Calculated properties

We ran OFR2 on KSrPdAg (space group Amm2) and found that its mean atomic volume is 29.4 A^3/atom.
When tetragonal scheelite BVO (space group I4_1/a) (+2% (001) biaxial strain, out-of-plane dimension fixed) is calculated with r2SCAN+D3(BJ)-ATM, the strain energy is 10.32 meV/atom and the average in-plane stress (tensile positive) is 6.239 GPa.
When Tl2YLaTe3S (space group Pm) is calculated with WC, the heat of formation is -1.20 eV per atom.
We ran TASK on Ca2PtSe (calcium platinum selenide) (space group P4/mmm) and found that its theoretical VBM–CBM gap is 2.00 eV.
When Sn2VSe4Te2 (space group C2/m) (in the unit cell of VPt2Se4Te2) is calculated with r2SCAN+SOC, the net magnetization is 0.21 μB per atom.
When NbMo4Pt2Al intermetallic (space group P-4m2) is calculated with HSE06, the lowest zone-center optical phonon frequency (negative if imaginary) is 90.05 cm-1.
When RbMgTlF4 (space group I4mm) (-2.4% biaxial strain in the (001) plane) is calculated with PBEsol, the lowest zone-center optical phonon frequency (negative if imaginary) is 54.49 cm-1, the ⟨ε_∞⟩ is 2.839, the directionally averaged long-wavelength refractive index is 1.685 and the birefringence Δn (n_e − n_o) is -0.074.
When HfZr4Se10 (space group P-3m1) (+2% uniaxial strain along [11-20]) is calculated with r2SCAN+rVV10, the mean atomic volume is 25.8 A^3/atom.
When CsVS2 (space group C2/c) (-1% uniaxial strain along [010]) is calculated with SevenNet-l3i5 (machine-learned potential), the lowest zone-center optical phonon frequency (negative if imaginary) is 33.68 cm-1.
When Al4GaN2As3 (space group R3m) is calculated with r2SCAN+SOC, the density of states within about 0.2 eV of the Fermi energy is 0.037 states/eV per atom.
When Li2O (space group Fm-3m) is calculated with BEEF-vdW, the theoretical E_g^dir is 5.469 eV.
We ran SevenNet-0 (machine-learned potential) on NiGe2 (nickel digermanide) (space group Fm-3m) (remark: without LO-TO splitting) and found that its maximum zone-center phonon frequency (no LO-TO splitting) is 189 cm-1.